Simulation summary

At the r²SCAN level, Zr5TiAl2 (space group I4/mmm) shows a magnetic moment of 0.00 μB/atom.
According to PBEsol, CsTc3Te3 (space group P63/m) (remark: the magnetic order is undecided) has a magnetic moment of 0.27 μB/atom.
According to r2SCAN+rVV10, YZrI6 (space group R32) has a magnetic moment of 0.00 μB/atom.
According to r2SCAN+rVV10, cesium silver bismuth chloride double perovskite (space group Fm-3m) has a magnetic moment of 0.00 μB/atom.
According to r2SCANh, NaLi3Cl4 (space group I-42m) has a magnetic moment of 0.00 μB/atom.
At the PBEsol level, Ni2CoSn (space group Cmcm) shows a magnetic moment of 0.00 μB/atom.
According to PBE, La2CCl2 (space group P-3m1) has a magnetic moment of 0.00 μB/atom.
According to r²SCAN, B2 LuZn (space group Pm-3m) has a magnetic moment of 0.00 μB/atom.